DFT results

r²SCAN gives an In atom (neighbours O at 2.06, 2.07, 2.08 and 2.10 Å; nearest metal Zn at 3.01 Å; 3.78 Å from the defect) at an O vacancy holding one H (charge 0; as H on metal; the missing O was bonded to 1 Ga and 3 Zn; nearest metals Ga at 1.6 Å, Zn at 1.8 Å, Zn at 2.2 Å, Zn at 3.7 Å and Zn at 3.8 Å) in amorphous InGaZnO4 of low density (4.75 g/cm³) (remark: not checked against measurements; a learned potential made the glass; this method's Ga and In couplings were 30 to 70% too small in two measured radicals; the isotropic part lacks core polarization; this form is never the stable one in HSE06) a ¹¹⁵In Fermi contact hyperfine coupling of 201 MHz, a ¹¹⁵In hyperfine interaction along the principal axis of weakest coupling of 197 MHz, a principal ¹¹⁵In hyperfine coupling constant of intermediate magnitude of 197 MHz and a principal value of A(¹¹⁵In) with the largest magnitude of 208 MHz.